Simulation summary

W2CrMn in Fm-3m; SOGGA11 (remark: without LO-TO splitting); top optical phonon 271 cm-1
TiNb2AlC3 in R3m; PET-OMat-S (machine-learned potential) (remark: without LO-TO splitting); top optical phonon 670 cm-1
Rb2CdTiO4 in I-4; MACE-MPA-0 (machine-learned potential) (remark: without LO-TO splitting); top optical phonon 711 cm-1
CrFe2Al in P4/mmm; HSE06 (remark: without LO-TO splitting); top optical phonon 409 cm-1
Hf2SnV2Se10 in P-3m1; LDA (remark: without LO-TO splitting); top optical phonon 275 cm-1
As1 B4 Ga1 Sb4 in Cm; MACE-MPA-0 (machine-learned potential) (remark: without LO-TO splitting); top optical phonon 465 cm-1
Ca1 Hf1 N2 in I4₁/amd; PET-OMAD-S (machine-learned potential) (remark: without LO-TO splitting); top optical phonon 545 cm-1
Al7N2P2As3 in Cm; SevenNet-0 (machine-learned potential) (remark: without LO-TO splitting); top optical phonon 535 cm-1
O3 Sr1 in P4̄2₁m; MACE-MPA-0 (machine-learned potential) (remark: without LO-TO splitting); top optical phonon 807 cm-1
Al5 Pt2 Ti1 in P2/m; MACE-MPA-0 (machine-learned potential) (remark: without LO-TO splitting); top optical phonon 294 cm-1
Ga6AsP5 in C222; PET-MAD-S 1.6 (machine-learned potential) (remark: without LO-TO splitting); top optical phonon 365 cm-1
K2 O7 Sb2 Sr1 in I4/mmm; PBEsol (remark: without LO-TO splitting); top optical phonon 739 cm-1
Al1 In1 Sb2 in R3m, under biaxial strain of -2% in the (0001) plane; r2SCAN (remark: without LO-TO splitting); top optical phonon 317 cm-1
Al2 Co1 Cu6 Rh3 in Cm; SevenNet-0 (machine-learned potential) (remark: without LO-TO splitting); top optical phonon 331 cm-1
Al2 C2 Cr1 Hf3 in P3m1; SevenNet-0 (machine-learned potential) (remark: without LO-TO splitting); top optical phonon 592 cm-1
Bi1 Ca4 Cl1 S2 in I4/mmm; PBEsol (remark: without LO-TO splitting); top optical phonon 256 cm-1
Ca8CoNi3 in Pm; PET-OMat-S (machine-learned potential) (remark: without LO-TO splitting); top optical phonon 285 cm-1
Al2 Ir3 Sr1 in P6/mmm; PBEsol (remark: without LO-TO splitting); top optical phonon 414 cm-1
Ge1 Mn2 W1 in P4/mmm; rSCAN (remark: without LO-TO splitting); top optical phonon 334 cm-1
V2Mo in P63/mmc; SevenNet-0 (machine-learned potential) (remark: without LO-TO splitting); top optical phonon 304 cm-1
Cd1 Mn1 Si1 in P4/nmm; SevenNet-0 (machine-learned potential) (remark: not the ground state; doubtful: it relaxed to a cell whose proportions differ from the given one's by over 8%; without LO-TO splitting); top optical phonon 340 cm-1
Rh3 Sn1 Ta12 in Fm3̄; PET-OMat-S (machine-learned potential) (remark: without LO-TO splitting); top optical phonon 244 cm-1
Li2GeSe3 in Cm; r2SCAN (remark: without LO-TO splitting); top optical phonon 474 cm-1
In1 S2 Sc1 in P2; PET-MAD-S 1.6 (machine-learned potential) (remark: without LO-TO splitting); top optical phonon 388 cm-1
Bi4 Si1 Sn1 Zn2 in I4̄; PET-OMAD-S (machine-learned potential) (remark: without LO-TO splitting); top optical phonon 282 cm-1
Ir1 Mn3 in Pm3̄n; MACE-MPA-0 (machine-learned potential) (remark: not the ground state; without LO-TO splitting); top optical phonon 263 cm-1
Ag3 Ru4 in R3̄m; PET-OMAD-S (machine-learned potential) (remark: without LO-TO splitting); top optical phonon 281 cm-1
Al5 Nd1 Ni2 in Immm; MACE-MPA-0 (machine-learned potential) (remark: without LO-TO splitting); top optical phonon 441 cm-1
Al1 Hg1 S1 Sb1 in R3m; PET-OMat-S (machine-learned potential) (remark: without LO-TO splitting); top optical phonon 409 cm-1
Cr1 P8 W1 in C2; PET-OMat-S (machine-learned potential) (remark: without LO-TO splitting); top optical phonon 510 cm-1
In2Al4P3Sb3 in P3m1; PET-OMAD-S (machine-learned potential) (remark: without LO-TO splitting); top optical phonon 424 cm-1
Mg2 S3 Ta1 in P3̄m1; SevenNet-0 (machine-learned potential) (remark: without LO-TO splitting); top optical phonon 331 cm-1